Simulation summary

According to PBE, orthorhombic MoZrTi₂Si₄ (Pmmm) has a density of states within about 0.2 eV of the Fermi energy of 0.507 states/eV per atom.
At the RPBE level, hexagonal Co₃Cu (P6̄m2) (remark: doubtful: it includes the strain energy of another functional's geometry) shows a formation energy of 0.08 eV per atom.
At the PBE0@PBE level, an isolated sheet of HfSn₃Se₆S₂ (+0.75% biaxial strain in its plane) shows a theoretical VBM–CBM gap of 1.66 eV.
At the PBE level, In2YAlN4 (P3m1) shows a stiffness matrix element C13 of 88.99 GPa, a stiffness matrix element C33 of 212.4 GPa and a stiffness matrix element C44 of 31.56 GPa.
According to PBE, Sr3CaSe4 (Cmmm) (-0.8% biaxial strain in the (001) plane) (remark: without LO-TO splitting) has a maximum zone-center phonon frequency (no LO-TO splitting) of 194 cm⁻¹.
According to LAK, rhombohedral KAsGeO (R3m) has a theoretical direct gap E_g,dir of 0.877 eV.
According to PBE0, tetragonal KNaFeF₄ (I4mm) (at 9 GPa) has a magnetic moment per atom of 0.00 Bohr magnetons per atom.
At the EAM (force field) level, epsilon-iron (-1.5% uniaxial strain along [11-20]) shows an energy relative to the unstrained structure of 0.178 meV/atom and a σ (uniaxial, tension positive) of -0.334 GPa.